Simulation summary

r2SCAN run on amorphous phase of In-Ga-Zn-O with 5:1:6 cation stoichiometry, O atom (bonded to 1 In and 3 Zn; 2.96 Å from the defect) at an O vacancy holding one H (charge +1; as H on metal; the missing O was bonded to 4 In; nearest metals In at 1.9 Å, In at 2.3 Å, In at 2.3 Å, In at 2.4 Å and In at 3.8 Å) (remark: such values missed their lab check; a learned potential made the glass) finished: ¹⁷O quadrupolar coupling constant C_Q = -2.51 MHz, quadrupolar asymmetry = 0.08
PBEsol run on niobium solute at the Σ3[1-10](111) symmetrical tilt grain boundary in body-centered cubic molybdenum, one impurity atom per 0.69 nm² (remark: the same calculation in r2SCAN missed its lab check) finished: solute segregation energy to the lowest-energy site from a substitutional site in bulk Mo (negative if bound) = -0.06 eV
ωB97M(2) with measured sublimation enthalpies and rev-vdW-DF2's formation energy of the solid run on the reaction Cu(acac)2(g) + 4 Al(CH3)3(g) → CuAl2(s) + 2 Al(acac)(CH3)2(g) + 8/3 CH3CCH(g) + 20/3 H2(g), acac: acetylacetonate (remark: the same calculation in ωB97M-V missed its lab check) finished: reaction enthalpy at 298 K = 1.41 eV
PBEsol on HSE06 geometries run on wurtzite AlN (P63mc), O on N's site next to a vacancy of Al, charge -1, spin 1/2, about C1 symmetry, nucleus: Al with 4 N at 1.87 to 1.90 Å, 1.87 Å from the atom with the most spin finished: ²⁷Al quadrupolar coupling constant = 3.56 MHz, local spin population from Voronoi analysis = 0.000 electrons
DD-PBE0 on HSE06 geometries run on alpha-quartz SiO2, vacancy-vacancy pair (V_O–V_O), charge +1, spin 1/2, about C1 symmetry, nucleus: Si with 3 O at 1.62 to 1.64 Å and 1 Si at 2.41 Å, 2.41 Å from the atom with the most spin (remark: this charge is never the stable one) finished: local spin population from Voronoi analysis = 0.117 electrons
HSE06 ΔSCF on r2SCAN+rVV10 geometries run on HfO2(-111) (monoclinic, hydroxylated, 2.3 terminal OH nm⁻² + 2.3 bridging OH nm⁻²), N atom (in C10H31N5Ta; bonded to H, 2 C and Ta; donating an H bond to O) of reacted Ta(NMe2)5 (turned into C10H31N5Ta (with H from the slab, on Hf and O)), adsorbed at a surface density of 0.76 × 10¹⁴ per cm² (remark: not checked against measurements; other products may be lower) finished: core-level N 1s binding-energy shift (relative to N bonded to 2 C and Ta in gaseous Ta(NMe2)5, the mean over its unlike such atoms) = 1.77 eV
ωB97M-V//ωB97X-D3(BJ) run on gas-phase ion-pair formation e⁻ + 4-NCC6H4NH2 → C7H4N⁺ (SMILES N#Cc1cc[c]cc1) + NH2⁻ + e⁻, parent molecule: 4-aminobenzonitrile (remark: not checked against measurements) finished: minimum energy thermochemically required for the reaction at 0 K = 12.64 eV
harmonic transition-state theory on r2SCAN+rVV10//rev-vdW-DF2 run on *CH2CHC → *CHCHC + *H over Ru(10-15) (remark: the same calculation in rev-vdW-DF2 missed its lab check on barriers) finished: log10 of the rate constant of the forward reaction in s⁻¹ at 200 °C = 10.4, log10 of the rate constant of the forward reaction in s⁻¹ at 300 °C = 10.9, log10 of the rate constant of the forward reaction in s⁻¹ at 400 °C = 11.2, log10 of the reverse rate coefficient in s⁻¹ per surface site at 300 °C, for unit coverages of the reacting species = 7.2
rev-vdW-DF2 run on adlayer of Cp on Si-terminated NbSi2(10-12), surface cell area 1.53 nm² finished: work function at a coverage of 4.6 per nm² = 4.17 eV, adsorbate Bader charge, averaged over the adlayer, at 4.6 adsorbates/nm² = -0.78 e
r2SCAN run on interstitial O in amorphous In2O3, charge 0, as a peroxide ion, with O bonded to In at 2.12 Å, In at 2.20 Å, and O bonded to In at 2.17 Å, In at 2.21 Å (remark: a learned potential made the glass) finished: O–O bond length = 1.496 Å, highest harmonic vibrational frequency of the defect atoms (host fixed) = 870 cm⁻¹, average Bader charge of those O atoms = -0.70 e
rev-vdW-DF2//r2SCAN+rVV10 run on a-TiO2 with a surface OH coverage of 4.1 per nm², reaction SiMe3(NMe2) → SiMe3* + NMe2* (SiMe3(NMe2) = (dimethylamino)trimethylsilane), 1.46 nm² supercell (remark: r2SCAN+rVV10 missed its lab check on barriers; one patch of a glass that a learned potential made) finished: reaction barrier from the adsorbed state = 0.88 eV, transition-state energy relative to the separated reactants = -0.11 eV
r2SCAN+rVV10 run on a-Al2O3 with a surface OH coverage of 7.2 per nm², reaction ethanedithiol → C2H5S2* + H* (by S-H scission; ethanedithiol = 1,2-ethanedithiol), 1.11 nm² supercell (remark: one patch of a glass that a learned potential made; the slab has a lower form) finished: d_TS(H–O) of the bond formed in the reaction = 1.21 Å, d_TS(S–Al) of the bond formed in the reaction = 2.42 Å, d_TS(S–H) of the bond cleaved in the reaction = 1.68 Å, lower bound on the imaginary frequency of the transition state = 728 cm⁻¹
PBE0-D3(BJ) on r2SCAN+rVV10 geometries run on Si27C18O45H54 model of organosilicate glass (SiCOH) with a methyl-to-silicon ratio of 2:3, one HF molecule, site of lowest insertion energy in one supercell, nearest atom of the unperturbed glass 1.47 Å from its center, tightest contact H–O 1.62 Å (remark: not checked against measurements; the glass is a bond-switching model) finished: solution energy (relative to the free gas, negative if bound) = -0.50 eV
harmonic transition-state theory on rev-vdW-DF2 run on the reaction SiH2OCH(CH2N(CH3)2)(CH3)* → SiHOCH(CH2N(CH3)2)(CH3)* + H* on Ni/Si-terminated NiSi(010) (axes b < a < c) (remark: this method missed its lab check on barriers; further bonds break past the saddle) finished: log10 of the rate constant of the forward reaction in s⁻¹ at 200 °C = 10.5, log10 of the rate constant of the forward reaction in s⁻¹ at 300 °C = 11.0, log10 of the rate constant of the forward reaction in s⁻¹ at 400 °C = 11.4, log10 of the reverse rate coefficient in s⁻¹ per surface site at 300 °C, for unit coverages of the reacting species = 7.1
r2SCAN run on Si, Zn substitutional (Zn_Si), M_tot = 1 μ_B at q = -1, M_tot = 0 μ_B at q = -2 (remark: this level is far from its measurements) finished: ΔQ in the one-dimensional configuration coordinate diagram (-1/-2) = 0.94 amu^½ Å, largest single-atom relaxation between charge states -1 and -2 = 0.05 Å
r2SCAN+rVV10 run on orthorhombic (Pca2_1) Hf0.5Zr0.5O2(001) ferroelectric capacitor with Cu(111) electrodes at zero bias, 8-cation-layer film, cation-ordered, fcc Cu electrodes strained to the film's lattice, monodomain, sharp interfaces, polarization referenced to the cubic fluorite phase (remark: not checked against measurements) finished: internal electric field along the film normal (positive along the polarization) = 2.7 MV/cm
r2SCAN ΔSCF run on beta-Si3N4, O-O pair (O_i–O_N), charge -1, on the N site with 3 Si at 1.73 Å, atom: O with 2 Si at 1.61 to 1.93 Å, part of the defect (remark: such values missed their lab check) finished: ΔE_B(O 1s) relative to O_N (q = +1) = -4.84 eV, initial-state O 1s binding-energy shift with respect to the O_N defect with charge +1 = -4.82 eV, core-hole screening contribution to the O 1s binding-energy shift with respect to substitutional O_N with charge +1 = -0.02 eV
PBEsol run on cubic Fe (No. 229), cleavage through a sheet of Sn on Fe sites in the (110) plane, 4.55 Sn atoms/nm² (1 per 4 primitive surface cells), charge-neutral supercell, cleaved between atomic layers 1.97 Å apart finished: energy per unit area to pull the two half-crystals rigidly apart by 0.25 Å = 0.392 J m⁻², energy per unit area to pull the two half-crystals rigidly apart by 0.45 Å = 1.001 J m⁻², energy per unit area to pull the two half-crystals rigidly apart by 0.53 Å = 1.267 J m⁻², energy per unit area to pull the two half-crystals rigidly apart by 0.65 Å = 1.664 J m⁻², energy per unit area to pull the two half-crystals rigidly apart by 0.9 Å = 2.427 J m⁻², energy per unit area to pull the two half-crystals rigidly apart by 1.4 Å = 3.523 J m⁻²
PBE0-D3(BJ)/SMD//B3LYP-D4 with no outer waters run on aqueous-phase ligand exchange [In(H3SiO4)(H2O)5]²⁺ + H3SiO4⁻ → [In(H3SiO4)2(H2O)4]⁺ + H2O, ligand, in any protonation state: silicate (remark: the same calculation in ωB97M-V/SMD missed its lab check; the method's mean absolute error on like measurements is 8.8 log units) finished: log10 of the stability constant at 25 °C = 15.0
G₀W₀@r2SCAN + r2SCAN relaxation energies run on ZnSe, Ge dopant on a Zn site (Ge_Zn) (remark: the host's gap may be too narrow; not converged with the cell's size; not checked against measurements) finished: E(+2/+1) - E_VBM = 1.25 eV, E(+1/0) - E_VBM = 1.49 eV
PBE0-D3(BJ) run on gas-phase reaction InH2(NiPr2) → InH + HNiPr2 finished: absolute wavenumber of the transition state's imaginary normal mode = 1242 cm⁻¹, transition-state In-H bond length (bond being broken) = 1.764 Å, transition-state In-N bond length (bond being broken) = 2.266 Å, N-H distance of the forming bond at the TS = 1.707 Å
rev-vdW-DF2 run on CH3CH2CH3/W(110) finished: C–C bond length in the adsorbate = 1.52 Å
HSE06 on r2SCAN geometries run on amorphous phase of In-Ga-Zn-O with 1:3:6 cation stoichiometry, Ga atom (neighbours O at 1.81, 1.82 and 1.82 Å; nearest metal Ga at 2.78 Å; 1.75 Å from the defect) at an O vacancy (charge +1; the missing O was bonded to 2 Ga and 1 Zn; nearest metals Ga at 1.7 Å, Ga at 1.8 Å, Zn at 2.6 Å, Zn at 3.2 Å and Ga at 3.3 Å) (remark: not checked against measurements; a learned potential made the glass; this method's Ga and In couplings were 30 to 70% too small in two measured radicals; the isotropic part lacks core polarization; this form is never the stable one in HSE06) finished: isotropic hyperfine parameter for ⁶⁹Ga = 724 MHz, principal ⁶⁹Ga hyperfine coupling constant of smallest magnitude = 665 MHz, ⁶⁹Ga hyperfine principal value (intermediate in magnitude) = 665 MHz, largest-magnitude principal component of the gallium-69 hyperfine interaction = 843 MHz
HSE06 on r2SCAN geometries run on amorphous phase of In-Ga-Zn-O with 1:2:1 cation stoichiometry, O atom (bonded to 1 In and 2 Ga; 1.60 Å from the defect) at interstitial H (charge -1; as a hydroxyl; nearest metals Ga at 2.3 Å, In at 2.5 Å, Ga at 2.6 Å, In at 2.8 Å and Ga at 2.9 Å) (remark: such values missed their lab check; a learned potential made the glass; it may ionize in a larger cell; metals trap two of the electrons, and in HSE06 such forms are almost never as stable as charge +1; includes a lasting rearrangement of the glass) finished: ¹⁷O quadrupolar coupling constant C_Q = 4.76 MHz